orthorhombic Fe1 Mn1 Pd1 Pt1 (Imm2) was studied in PBEsol, where its energy of formation equals -0.1 eV/atom.
Cu2HfTe3 (Imm2) was studied in PET-OMat-S (machine-learned potential) (remark: without LO-TO splitting), where its top optical phonon equals 188 cm-1.
Within WC, monoclinic Pb1 Se6 Sn5 (C2/m) is found to have a volume of 27 Å³/atom.
Within r2SCAN, trigonal Ge4 Ir1 (P3$_{1}$21) (-4.5% biaxial strain in (0001), no Poisson relaxation) is found to have a mean distance to the nearest neighbour of 2.485 Å, a shortest distance from Ir to its first shell of neighbours of 2.469 Å and a longest distance from Ir to its first shell of neighbours of 2.537 Å.
Within PET-OMat-S (machine-learned potential), MoW2Ge (Ama2) is found to have a shear modulus (Hill average) of 118.5 GPa, a Young's modulus (Hill average) of 307.8 GPa, a Poisson's ratio (Hill average) of 0.299, a longitudinal speed of sound in a polycrystal of 5.356 km/s, a transverse speed of sound in a polycrystal of 2.870 km/s and an elastic Debye temperature of 383.0 K.
Within PET-OMat-S (machine-learned potential), orthorhombic Fe1 Mn1 Ni1 Pt1 (Pmmm) is found to have a shear modulus (Hill average) of 71.08 GPa, a Young's modulus (Hill average) of 175.4 GPa, a Poisson's ratio (Hill average) of 0.234, a longitudinal speed of sound in a polycrystal of 4.183 km/s, a transverse speed of sound in a polycrystal of 2.465 km/s and an elastic Debye temperature of 346.4 K.
monoclinic Pb2 S1 Sn1 Sr1 Te3 (Pm) (ε_[100] = -2%, uniaxial) was studied in HSE06, where its theoretical band gap equals 1.0 eV.
Within LDA, WMo2Si2C5 (R3m) is found to have a density of states within about 0.2 eV of the Fermi level of 0.474 states/eV per atom.
Within MACE-MPA-0 (machine-learned potential), Nb12MoW3 (I4/mmm) (+1% biaxial strain in the (001) plane, other dimensions held) is found to have an energy relative to the unstrained cell of 5.263 meV/atom and a mean in-plane stress, positive in tension of 4.687 GPa.
Within HSE06, tetragonal Au1 C2 Na1 (P4/mmm) (-1% equibiaxial strain in (001)) is found to have a volume of 18 Å³/atom.
Within r2SCAN+D3(BJ), tetragonal Li10 P2 Se12 Si1 (P4$_{2}$mc) is found to have a mean electron mass of 0.45 m_e.
orthorhombic Pb2 Te3 Zn1 (Immm) was studied in r2SCAN+rVV10, where its density of states within about 0.2 eV of the Fermi level equals 0.072 states/eV per atom.